Computed values

DFT (r2SCAN) predicts that As-on-Si substitution at the coincidence heterointerface of Pnma NiSi(010) and WC-prototype TaN(0001) with Ta termination (substitutional solute on the Si sublattice at 3.0 Å from the interfacial plane, 1.42 nm² per solute, 5:19 supercell matching, rotation 7.4°, in-plane strain in TaN of 3.5% and -3%) (remark: not checked against measurements; an idealized interface, with no sites tried inside the TaN) has a solute binding energy relative to a substitutional site in bulk NiSi, negative if bound of -0.22 eV.

RPBE gives W substituting for Ni at the (011) twin boundary in MnP-type NiSi (one solute atom per 0.66 nm²) (remark: not checked against measurements) a lowest segregation energy, referenced to a substitutional site in bulk NiSi (negative values favour segregation) of -0.15 eV.